Simulation summary

α-Al2O3 in R-3c, Ni on Al's site, charge -1, spin 1, about C3 symmetry, nucleus: O with 3 Al at 1.81 to 1.92 Å and 1 Ni at 1.98 Å, 1.98 Å from the atom with the most spin, mean of 6 alike by r2SCAN on HSE06 geometries (remark: in a test radical the isotropic part was over 25% off the all-electron value) → isotropic hyperfine interaction with the oxygen-17 nucleus -22.1 MHz, anisotropic part b of the ¹⁷O hyperfine interaction (A∥ = a_iso + 2b) -5.63 MHz
m-HfO₂, sulfur–barium defect pair (S_O–Ba_Hf), charge +1, spin 1/2, on the O site with 3 Hf at a mean 2.08 Å, about C1 symmetry, nucleus: O with 1 S at 1.66 Å, 2 Hf at 2.19 to 2.27 Å and 1 Ba at 2.59 Å, 1.66 Å from the atom with the most spin by DD-PBE0 on HSE06 geometries (remark: this charge is never the stable one) → isotropic hyperfine interaction with the oxygen-17 nucleus -21.7 MHz, anisotropic part b of the ¹⁷O hyperfine interaction (A∥ = a_iso + 2b) -21.3 MHz, electric quadrupole interaction constant eQV_zz/h of O-17 -7.83 MHz, integrated spin magnetization in the atom's Voronoi volume 0.119 electrons